Calculated properties

## Ca2Co3P (calcium cobalt phosphide) (space group R-3m)
PET-OMat-S (machine-learned potential) results
elastic stiffness constant C44: 21.00 GPa
Poisson's ratio (Voigt–Reuss–Hill average): 0.370
longitudinal sound speed in the polycrystalline material: 4.942 km/s
transverse sound velocity vt of the polycrystalline aggregate: 2.247 km/s
Debye temperature from elastic wave velocities: 306.7 K

## CsTlCd2Sb2 (cesium thallium cadmium antimonide) (space group P-3m1)
MACE-MPA-0 (machine-learned potential) results
elastic stiffness constant C44: 10.77 GPa
Poisson's ratio (Voigt–Reuss–Hill average): 0.303
longitudinal sound speed in the polycrystalline material: 2.240 km/s
transverse sound velocity vt of the polycrystalline aggregate: 1.190 km/s
Debye temperature from elastic wave velocities: 120.4 K

## In-Sn compound InSn2 (space group I4/mmm)
DFT (PBEsol) results
elastic stiffness constant C44: 10.81 GPa

## Hf3ZrO2Te2 (space group P3m1)
MACE-MPA-0 (machine-learned potential) results
elastic stiffness constant C44: 64.28 GPa
Poisson's ratio (Voigt–Reuss–Hill average): 0.333
longitudinal sound speed in the polycrystalline material: 4.324 km/s
transverse sound velocity vt of the polycrystalline aggregate: 2.164 km/s
Debye temperature from elastic wave velocities: 276.4 K

## Na (space group Im-3m)
DFT-LDA results
elastic stiffness constant C44: 7.82 GPa
Poisson's ratio (Voigt–Reuss–Hill average): 0.312
experimental value: C44 4.3 GPa (bcc, single crystal), Poisson's ratio 0.34 (bcc, 298 K, annealed)

## Pt-Fe-Zn compound Pt5FeZn4 (space group P4/mmm)
PET-OMat-S (machine-learned potential) results
elastic stiffness constant C44: 80.00 GPa
Poisson's ratio (Voigt–Reuss–Hill average): 0.334
longitudinal sound speed in the polycrystalline material: 4.227 km/s
transverse sound velocity vt of the polycrystalline aggregate: 2.110 km/s
Debye temperature from elastic wave velocities: 289.0 K

## W-Pt compound WPt7 (space group I4/mmm)
EAM (force field) results
elastic stiffness constant C44: 65.29 GPa
Poisson's ratio (Voigt–Reuss–Hill average): 0.408
longitudinal sound speed in the polycrystalline material: 3.821 km/s
transverse sound velocity vt of the polycrystalline aggregate: 1.505 km/s
Debye temperature from elastic wave velocities: 204.0 K

## rock-salt GaTe (space group Fm-3m)
DFT-LDA results
elastic stiffness constant C44: 17.79 GPa
Poisson's ratio (Voigt–Reuss–Hill average): 0.321
longitudinal sound speed in the polycrystalline material: 3.721 km/s
transverse sound velocity vt of the polycrystalline aggregate: 1.911 km/s
Debye temperature from elastic wave velocities: 221.8 K
experimental value: GaTe (monoclinic, C2/m): Debye temperature 158 K

## Fe-Pt-In compound FePt12In3 (space group P4/mmm)
MACE-MPA-0 (machine-learned potential) results
elastic stiffness constant C44: 80.48 GPa
Poisson's ratio (Voigt–Reuss–Hill average): 0.354
longitudinal sound speed in the polycrystalline material: 4.022 km/s
transverse sound velocity vt of the polycrystalline aggregate: 1.912 km/s
Debye temperature from elastic wave velocities: 252.8 K

## Hf4TeS (space group P-6m2), P-6m2 order with 50% unlike pairs
PET-OMAD-S (machine-learned potential) results
elastic stiffness constant C44: 90.66 GPa
highest Γ-point phonon frequency of the simulation cell: 292.4 1/cm
energy per atom referenced to the P-6m2-ordered phase with 0% unlike pairs: 47.57 meV/atom
Poisson's ratio (Voigt–Reuss–Hill average): 0.263
longitudinal sound speed in the polycrystalline material: 4.183 km/s
transverse sound velocity vt of the polycrystalline aggregate: 2.370 km/s

## KGaSnS4 (potassium gallium tin sulfide) (space group I-4)
SevenNet-l3i5 (machine-learned potential) results
elastic stiffness constant C44: 8.42 GPa
Poisson's ratio (Voigt–Reuss–Hill average): 0.301
longitudinal sound speed in the polycrystalline material: 3.214 km/s
transverse sound velocity vt of the polycrystalline aggregate: 1.715 km/s
Debye temperature from elastic wave velocities: 183.7 K

## Hg3CdSe2Te2 (space group R3m)
Stillinger-Weber (force field) results
elastic stiffness constant C44: 16.38 GPa
Poisson's ratio (Voigt–Reuss–Hill average): 0.328
longitudinal sound speed in the polycrystalline material: 3.050 km/s
transverse sound velocity vt of the polycrystalline aggregate: 1.542 km/s
Debye temperature from elastic wave velocities: 164.3 K

## Ce2Co2PbGeH2 (space group P4mm)
SevenNet-l3i5 (machine-learned potential) results
elastic stiffness constant C44: 11.23 GPa
Poisson's ratio (Voigt–Reuss–Hill average): 0.387
longitudinal sound speed in the polycrystalline material: 3.246 km/s
transverse sound velocity vt of the polycrystalline aggregate: 1.395 km/s
Debye temperature from elastic wave velocities: 185.7 K

## Co2Ga2Ge (cobalt gallium germanide) (space group P-3m1)
PET-OMat-S (machine-learned potential) results
elastic stiffness constant C44: 71.05 GPa
Poisson's ratio (Voigt–Reuss–Hill average): 0.283
longitudinal sound speed in the polycrystalline material: 5.420 km/s
transverse sound velocity vt of the polycrystalline aggregate: 2.982 km/s
Debye temperature from elastic wave velocities: 412.9 K

## AgCu2GaTe4 (silver copper gallium telluride) (space group I-42m)
MACE-MPA-0 (machine-learned potential) results
elastic stiffness constant C44: 16.44 GPa
Poisson's ratio (Voigt–Reuss–Hill average): 0.366
longitudinal sound speed in the polycrystalline material: 3.197 km/s
transverse sound velocity vt of the polycrystalline aggregate: 1.469 km/s
Debye temperature from elastic wave velocities: 161.1 K

## FePd6Ru (space group P4/mmm)
MACE-MPA-0 (machine-learned potential) results
elastic stiffness constant C44: 112.1 GPa
Poisson's ratio (Voigt–Reuss–Hill average): 0.307
longitudinal sound speed in the polycrystalline material: 5.067 km/s
transverse sound velocity vt of the polycrystalline aggregate: 2.674 km/s
Debye temperature from elastic wave velocities: 361.9 K